{"formula": "Si5GeP6", "case": "two-dimensional structure", "xc": "PBEsol", "energy of mixing from GeP and SiP as such sheets [meV/atom]": 4.341}
{"formula": "Si2GeP3", "case": "sheet", "xc": "PBEsol", "remark": "doubtful: it includes the strain energy of another functional's geometry", "energy of mixing from GeP and SiP as such sheets [meV/atom]": 6.099}